{"formula": "Nb14ZnSn", "sg": "P4/mmm", "case": "W substituting for Nb (site 1 of 5), 1 in 28", "xc": "N12", "remark": "doubtful: it includes the strain energy of another functional's geometry", "energy of substitution [eV]": -0.2}
{"formula": "TaMo3S6Se2", "sg": "P-6m2", "case": "P substituting for S (site 3 of 3), 1 in 18", "xc": "PET-MAD-S 1.6 (machine-learned potential)", "remark": "doubtful: it includes the strain energy of another functional's geometry", "energy of substitution [eV]": 1.4}
{"formula": "hexagonal Co2Al5", "sg": "No. 194", "case": "Ag_Co center (12-fold site), 1 of 8 replaced", "xc": "DFT-PBEsol", "energy of substitution [eV]": 2.0}
{"formula": "orthorhombic CdHg4Zn2Te7", "sg": "No. 44", "case": "Se_Te center (site 3 of 7), 1 of 14 replaced", "xc": "DFT (r2SCAN)", "energy of substitution [eV]": -0.2}
{"formula": "monoclinic Ga5Al3P8", "sg": "No. 8", "case": "Ge_P center (site 4 of 8), 1 of 16 replaced", "xc": "PET-OMat-S (machine-learned potential)", "energy of substitution [eV]": 1.7}
{"formula": "SrH2O2", "sg": "Pnma", "case": "K substituting for Sr, 1 in 8", "xc": "DFT (r2SCAN)", "energy of substitution [eV]": 5.5}
{"formula": "orthorhombic In4P2AsSb", "sg": "No. 25", "case": "Bi_P center (site 3 of 3), 1 of 8 replaced", "xc": "DFT-PBEsol", "energy of substitution [eV]": 0.6}
{"formula": "tetragonal Li4SSe", "sg": "No. 123", "case": "P_S center, 1 of 4 replaced", "xc": "MS-PBEl", "energy of substitution [eV]": 3.2}
{"formula": "triclinic Sc6P2Te3S", "sg": "No. 2", "case": "N_P center, 1 of 6 replaced", "xc": "hybrid DFT (HSE06)", "energy of substitution [eV]": 0.7}
{"formula": "tetragonal Pt2CuAl2", "sg": "No. 127", "case": "Au_Pt center, 1 of 12 replaced", "xc": "DFT (r2SCAN)", "energy of substitution [eV]": 1.5}
{"formula": "Be17Zr2", "sg": "R-3m", "case": "Y substituting for Zr, 1 in 4", "xc": "r²SCAN+rVV10", "energy of substitution [eV]": 1.0}
{"formula": "orthorhombic tin monosulfide", "sg": "No. 62", "case": "Mo_Sn center, 1 of 16 replaced", "xc": "DFT-PBEsol", "remark": "doubtful: it relaxed to a cell whose proportions differ from the given one's by over 8%", "energy of substitution [eV]": 2.1}
{"formula": "monoclinic Y2ScAlN4", "sg": "No. 12", "case": "La_Y center, 1 of 8 replaced", "xc": "MACE-MPA-0 (machine-learned potential)", "remark": "doubtful: the cells may differ in a second way, such as a distortion that only some of them made, so their differences needn't come from the stated change", "energy of substitution [eV]": 1.0}
{"formula": "trigonal TaWGe", "sg": "No. 157", "case": "Ti_Ta center, 1 of 9 replaced", "xc": "DFT (r2SCAN)", "energy of substitution [eV]": -0.5}
{"formula": "orthorhombic LaPd2GeSb", "sg": "No. 67", "case": "Si_Ge center, 1 of 6 replaced", "xc": "hybrid DFT (HSE06)", "energy of substitution [eV]": -0.1}
{"formula": "trigonal Pt4S3Te5", "sg": "No. 156", "case": "Br_Te center (site 2 of 5), 1 of 20 replaced", "xc": "optB88-vdW", "remark": "doubtful: it includes the strain energy of another functional's geometry", "energy of substitution [eV]": 0.1}
{"formula": "monoclinic tungsten trioxide", "sg": "No. 14", "case": "Pd_W center (site 1 of 2), 1 of 8 replaced", "xc": "DFT-PBEsol", "remark": "doubtful", "energy of substitution [eV]": 10.9}
{"formula": "rhombohedral CsK2Au3Sb2", "sg": "No. 166", "case": "Rb_Cs center, 1 of 4 replaced", "xc": "DFT-PBEsol", "energy of substitution [eV]": 0.1}
{"formula": "LiCl", "sg": "F-43m", "case": "Pb substituting for Li, 1 in 27", "xc": "r²SCAN+rVV10", "energy of substitution [eV]": 5.0}
{"formula": "chalcopyrite copper gallium telluride", "sg": "No. 122", "case": "Pt_Ga center, 1 of 8 replaced", "xc": "SevenNet-0 (machine-learned potential)", "energy of substitution [eV]": 0.3}
{"formula": "nine-layer rhombohedral barium ruthenate", "case": "Mg_Ru center (site 2 of 2), 1 of 6 replaced", "xc": "PET-MAD-S 1.6 (machine-learned potential)", "energy of substitution [eV]": -3.2}
{"formula": "alpha′-Ag3In", "case": "Ge_Ag center, 1 of 24 replaced", "xc": "DFT (LDA)", "remark": "doubtful: it includes the strain energy of another functional's geometry", "energy of substitution [eV]": 0.5}
{"formula": "Hf7TiC8", "sg": "R-3m", "case": "Zr substituting for Hf (site 2 of 4), 1 in 21", "xc": "hybrid DFT (HSE06)", "remark": "doubtful: it includes the strain energy of another functional's geometry", "energy of substitution [eV]": 0.1}
{"formula": "rhombohedral Ba3Ag2", "sg": "No. 148", "case": "La_Ba center (14-fold site), 1 of 18 replaced", "xc": "r²SCAN+SOC", "remark": "doubtful: it includes the strain energy of another functional's geometry", "energy of substitution [eV]": 0.3}
{"formula": "Cu2ZnSnS4", "sg": "I-4", "case": "Si substituting for S, 1 in 16", "xc": "DFT-PBEsol", "energy of substitution [eV]": 2.4}
{"formula": "trigonal GaAl2AsSb2", "sg": "No. 156", "case": "Sn_Al center (site 1 of 4), 1 of 16 replaced", "xc": "r²SCAN+rVV10", "energy of substitution [eV]": 1.2}
{"formula": "Pb6SSe2Te3", "sg": "P3m1", "case": "In substituting for Pb (site 1 of 6), 1 in 18", "xc": "DFT-PBEsol", "remark": "doubtful", "energy of substitution [eV]": 0.6}
{"formula": "tetragonal NaCdSb", "sg": "No. 129", "case": "Cu_Cd center, 1 of 8 replaced", "xc": "DFT-PBEsol", "energy of substitution [eV]": 0.4}
{"formula": "Cu3AsS4", "sg": "Pmn21", "case": "Sn substituting for Cu (site 2 of 2), 1 in 12", "xc": "MACE-MPA-0 (machine-learned potential)", "energy of substitution [eV]": 0.3}
{"formula": "BaSbAs", "sg": "P3m1", "case": "Al substituting for As, 1 in 9", "xc": "PET-OMat-S (machine-learned potential)", "remark": "doubtful: the cells may differ in a second way, such as a distortion that only some of them made, so their differences needn't come from the stated change", "energy of substitution [eV]": 0.1}
{"formula": "Ni3Sn-type Ti3In", "case": "substitutional vanadium on the Ti site, 1 of 18 replaced", "xc": "vdW-DF3-opt1", "remark": "doubtful: it includes the strain energy of another functional's geometry", "energy of substitution [eV]": 0.5}
{"formula": "TaSe3", "sg": "P21/m", "case": "Pt substituting for Ta (site 2 of 2), 1 in 8", "xc": "hybrid DFT (HSE06)", "remark": "doubtful: it includes the strain energy of another functional's geometry", "energy of substitution [eV]": 3.5}